{"formula": "La3Al4", "sg": "Immm", "xc": "r2SCAN", "bulk modulus B0 [GPa]": 49}
{"formula": "magnesium metastannate (MgSnO₃)", "sg": "No. 161", "xc": "r2SCAN+rVV10", "bulk modulus B0 [GPa]": 179}
{"formula": "PdCu3", "sg": "R-3m", "xc": "r2SCAN", "bulk modulus B0 [GPa]": 168}
{"formula": "Ag₁₆Hg₈Sn₇VSe₈S₂₄", "sg": "No. 8", "xc": "r2SCAN+rVV10", "bulk modulus B0 [GPa]": 50}
{"formula": "double perovskite bismuth nickel manganese oxide", "sg": "No. 14", "xc": "r2SCAN", "bulk modulus B0 [GPa]": 157}
{"formula": "Th₃Sn₂N₂", "sg": "No. 12", "xc": "r2SCAN", "bulk modulus B0 [GPa]": 86}
{"formula": "KLi₆TaO₆", "sg": "No. 166", "xc": "r2SCAN+rVV10", "bulk modulus B0 [GPa]": 106}
{"formula": "Ca₅Au₂", "sg": "No. 15", "xc": "r2SCAN", "bulk modulus B0 [GPa]": 31}
{"formula": "Hf₃Te₂", "sg": "No. 139", "xc": "r2SCAN+D4", "bulk modulus B0 [GPa]": 50}
{"formula": "Na₃Zn₂O₄", "sg": "No. 58", "xc": "r2SCAN+rVV10", "bulk modulus B0 [GPa]": 72}
{"formula": "Ca2CuO2Cl2", "sg": "I4/mmm", "xc": "r2SCAN+rVV10", "bulk modulus B0 [GPa]": 70}
{"formula": "MgZr3", "sg": "Pm-3m", "xc": "r2SCAN", "bulk modulus B0 [GPa]": 80}
{"formula": "Ag18FeN6Se5O18", "sg": "P3", "xc": "r2SCAN", "bulk modulus B0 [GPa]": 57}
{"formula": "BaPd₂Ge", "sg": "No. 62", "xc": "r2SCAN", "bulk modulus B0 [GPa]": 77}
{"formula": "cadmium germanium nitride (CdGeN₂)", "sg": "No. 122", "xc": "r2SCAN", "bulk modulus B0 [GPa]": 163}
{"formula": "MnRuBe₄", "sg": "No. 216", "xc": "r2SCAN", "bulk modulus B0 [GPa]": 174}
{"formula": "ThSiO4", "sg": "P21/c", "xc": "r2SCAN", "bulk modulus B0 [GPa]": 164}
{"formula": "CaIn₂", "sg": "No. 194", "xc": "r2SCAN+rVV10", "bulk modulus B0 [GPa]": 48}
{"formula": "orthorhombic Sr₂ScGaO₅", "xc": "r2SCAN", "bulk modulus B0 [GPa]": 123}
{"formula": "D019 Fe3Sn", "sg": "P63/mmc", "xc": "r2SCAN", "bulk modulus B0 [GPa]": 117}
{"formula": "Cu₄Be", "sg": "No. 139", "xc": "r2SCAN", "bulk modulus B0 [GPa]": 160}
{"formula": "Ce₃Th₄O₁₄", "sg": "No. 12", "xc": "r2SCAN", "bulk modulus B0 [GPa]": 195}
{"formula": "Li₃DyPd₈Sn₄", "sg": "No. 123", "xc": "r2SCAN", "bulk modulus B0 [GPa]": 118}
{"formula": "TiVI₆", "sg": "No. 146", "xc": "r2SCAN", "bulk modulus B0 [GPa]": 9}
{"formula": "Ti₂Al", "sg": "No. 194", "xc": "r2SCAN", "bulk modulus B0 [GPa]": 122}
{"formula": "MgZr3Os2", "sg": "P4/mmm", "xc": "r2SCAN+rVV10", "bulk modulus B0 [GPa]": 140}
{"formula": "MgZn₃Ga₂", "sg": "No. 71", "xc": "r2SCAN+rVV10", "bulk modulus B0 [GPa]": 73}
{"formula": "NaCaBi", "sg": "No. 129", "xc": "r2SCAN+rVV10", "bulk modulus B0 [GPa]": 19}
{"formula": "Mg17InAl11", "sg": "Cm", "xc": "r2SCAN", "bulk modulus B0 [GPa]": 53}
{"formula": "Pd3Bi2S2", "sg": "I213", "xc": "r2SCAN", "bulk modulus B0 [GPa]": 72}
{"formula": "KBa₂Bi₃O₉", "sg": "No. 164", "xc": "r2SCAN", "bulk modulus B0 [GPa]": 121}
{"formula": "Y6Bi17IrO36", "sg": "P1", "xc": "r2SCAN", "bulk modulus B0 [GPa]": 54}